- Zn2Ti3O8 (space group P4332), Zn on Ti's site, in the growth that favours it most: r2SCAN with HSE06 band edges (remark: further charges may be stable) formation energy with Fermi level in mid gap 1.85 eV
- Heusler Co2VAl(111) slab, terminated by half a layer of Al, with Co beneath: DFT-r2SCAN outer atoms move out from slab middle (Al) -0.10 Å